Calculated properties

Task: estimate the r2SCAN+U result for monoclinic CuMnTeO₆ (space group Pc).
Answer: bulk modulus B 196 GPa

Task: estimate the r2SCAN with independent particles and HSE06's gap, at long wavelengths result for monoclinic Sr₂Ti₃O₈ (space group C2/m) (gap: HSE06, wavelength: 589, thickness: 500).
Answer: zero-frequency IPA refractive index n(0) 2.03 and IPA birefringence Δn(0) in the static limit 0.123

Task: estimate the r2SCAN, Reuss's bound at 300 K result for zinc-blende GaP (space group F-43m).
Answer: r2SCAN Reuss-averaged bulk modulus at 300 K 85.6 GPa
Experiment gives it a bulk modulus of 89 GPa (cubic).

Task: estimate the r²SCAN result for trigonal BaSb₂O₆ (space group P3̄1m).
Answer: E_f -2.08 eV/atom